DFT results

orthorhombic lutetium vanadate [Cmcm] | r²SCAN | nearest neighbours (V–O) 1.67 Å | nearest neighbours (Lu–O) 2.19 Å
tetragonal Co4CuGa5 intermetallic [P4/mmm] | r²SCAN | nearest neighbours (Co–Ga) 2.47 Å | nearest neighbours (Cu–Ga) 2.58 Å
orthorhombic copper scandium zirconium selenide CuScZrSe4 [Imma] | r²SCAN | nearest neighbours (Cu–Se) 2.40 Å | nearest neighbours (Zr–Se) 2.68 Å | nearest neighbours (Sc–Se) 2.70 Å
Li4Sn3S8 [R-3m] | r²SCAN | nearest neighbours (Li–S) 2.40 Å | nearest neighbours (Sn–S) 2.55 Å | nearest neighbours (Li–Li) 2.58 Å
monoclinic thallium iron chloride Tl4FeCl6 [Cc] | r2SCAN+U+rVV10 | nearest neighbours (Fe–Cl) 2.29 Å | nearest neighbours (Tl–Cl) 2.92 Å
Sc2CuSb [Amm2] | r²SCAN | nearest neighbours (Cu–Sb) 2.64 Å | nearest neighbours (Sc–Cu) 2.72 Å
rhombohedral barium cerium iron oxide Ba2CeFe2O6 [R-3m] | r2SCAN+U | nearest neighbours (Fe–O) 1.86 Å | nearest neighbours (Ce–O) 2.25 Å | nearest neighbours (Ba–O) 2.73 Å
Ca6Ga2Al [Immm] | r²SCAN | nearest neighbours (Ga–Ga) 2.56 Å | nearest neighbours (Ca–Ga) 3.05 Å | nearest neighbours (Ga–Al) 3.12 Å | nearest neighbours (Ca–Al) 3.33 Å
orthorhombic B12MgSi2 [Pnma] | r²SCAN | nearest neighbours (B–B) 1.75 Å | nearest neighbours (Si–B) 1.99 Å | nearest neighbours (Mg–B) 2.35 Å
Rb2AcPuS4 [P2/m] | r2SCAN+rVV10 | nearest neighbours (Pu–S) 2.84 Å | nearest neighbours (Ac–S) 2.98 Å | nearest neighbours (Rb–S) 3.31 Å
rhombohedral potassium lithium scandium chloride KLi2ScCl6 [R3] | r²SCAN | nearest neighbours (Li–Cl) 2.44 Å | nearest neighbours (Sc–Cl) 2.50 Å | nearest neighbours (K–Cl) 2.98 Å
monoclinic C2N4OY2 [C2/c] | r²SCAN | nearest neighbours (C–N) 1.22 Å | nearest neighbours (Y–O) 2.28 Å
K3Ac2BiS6 [C2/m] | r2SCAN+rVV10 | nearest neighbours (Bi–S) 2.87 Å | nearest neighbours (Ac–S) 2.98 Å | nearest neighbours (K–S) 3.19 Å
tetragonal GeMoO6U [P42nm] | r2SCAN+U | nearest neighbours (Ge–O) 1.91 Å | nearest neighbours (Mo–O) 2.12 Å | nearest neighbours (U–O) 2.15 Å
monoclinic magnesium iridium silicide Mg2Ir2Si3 [C2/m] | r²SCAN | nearest neighbours (Ir–Si) 2.42 Å | nearest neighbours (Mg–Ir) 2.65 Å
trigonal strontium neptunium vanadium oxide SrNpVO6 [P312] | r²SCAN | nearest neighbours (V–O) 1.93 Å | nearest neighbours (Np–O) 2.06 Å | nearest neighbours (Sr–O) 2.54 Å
trigonal ordered Cs0.5Rb0.5ZnAs [P-3m1] | r2SCAN+rVV10 | nearest neighbours (Zn–As) 2.44 Å | nearest neighbours (Rb–Zn) 3.64 Å | nearest neighbours (Cs–As) 3.80 Å
trigonal CdCl2H2O2Yb [P3m1] | r2SCAN+rVV10 | nearest neighbours (O–H) 0.97 Å | nearest neighbours (Cd–O) 2.29 Å | nearest neighbours (Yb–O) 2.29 Å | nearest neighbours (H–Cl) 2.56 Å
orthorhombic FeRh6Zn5 intermetallic [Immm] | r²SCAN | nearest neighbours (Fe–Rh) 2.57 Å | nearest neighbours (Rh–Zn) 2.57 Å
Y3S4 [I4/mmm] | r²SCAN | nearest neighbours (Y–S) 2.73 Å
rhombohedral F4H7N [R3c] | r2SCAN+rVV10 | nearest neighbours (H–F) 0.98 Å | nearest neighbours (N–H) 1.02 Å
BaSr6Ca8 [R-3] | r²SCAN | nearest neighbours (Ca–Ca) 3.93 Å | nearest neighbours (Sr–Sr) 4.12 Å | nearest neighbours (Ba–Ca) 4.14 Å
triclinic In2S2Se2Zn [P1] | r2SCAN+rVV10 | nearest neighbours (Zn–S) 2.34 Å | nearest neighbours (Zn–Se) 2.46 Å | nearest neighbours (In–S) 2.48 Å
rhombohedral TaMo6 intermetallic [R-3] | r²SCAN | nearest neighbours (Mo–Mo) 2.72 Å | nearest neighbours (Ta–Ta) 2.76 Å